Heusler Fe<sub>2</sub>TiSi by r²SCAN -> strain at the best simple match to GaAs(111) that keeps its symmetry 0.4 %